DFT results

Task: estimate the r2SCAN result for Au(V) in trigonal V2N (divanadium nitride) (P-31m, trigonal).
Answer: Bader charge on Au -0.66 e, μ(Au) 0 μ_B, V_rel 7.3 Å³, minimum Au-N distance 2.25 Å and minimum Au-V distance 2.60 Å